Simulation summary

Cl at the Σ = 9 (114)[1-10] symmetric tilt grain boundary in fcc Cu (substitutional solute on the Cu site, 0.92 atoms nm⁻²) was studied in r2SCAN meta-GGA (remark: a lower structure may exist), where its shortest Cl-Cu distance equals 2.61 Å, its Bader charge of the Cl solute equals -0.59 e and its expansion normal to the boundary, relative to the clean one equals 0.09 Å.